- ScWCu2C in C2/m: PET-MAD, harmonic, on a structure that the potential relaxed and DFT didn't highest zone-centre mode wavenumber from an ML force field neglecting LO/TO splitting 711 1/cm, lowest phonon frequency at cell-doubling wavevectors from a machine-learning potential (negative if imaginary) 6 1/cm, largest imaginary phonon frequency from a machine-learning potential (given as negative, 0 if none) 0 1/cm, maximum phonon frequency (machine-learning potential) 711 1/cm, average phonon frequency from a machine-learning interatomic potential 255 1/cm, ω_upper/ω_lower of the lowest phonon gap (MLIP, 1 if none) 1.5